Calculated properties

## amorphous InGaZnO4 of low density (5.24 g/cm³), O atom (bonded to 2 In and 3 Zn; to 2 In and 2 Zn without the defect; 3.80 Å from the defect) at an O vacancy (charge +2; the missing O was bonded to 1 In, 1 Ga and 2 Zn; nearest metals In at 2.3 Å, Zn at 2.4 Å, Zn at 2.5 Å, Ga at 2.8 Å and Zn at 3.4 Å)
HSE06 on r2SCAN geometries results
remark: such values missed their lab check; a learned potential made the glass
quadrupole coupling C_Q of ¹⁷O: -1.74 MHz